Calculated properties

We ran r²SCAN+rVV10 on MoTeSe [P-3m1] and found that its V<sub>zz</sub> at the Se nucleus is -9.99 ×10²¹ V/m² and its quadrupole asymmetry parameter for selenium is 0.00.
We ran DFT-r2SCAN on hexagonal-diamond Ge [P6<sub>3</sub>/mmc] and found that its Ge–Ge nearest-neighbor distance is 2.45 Å.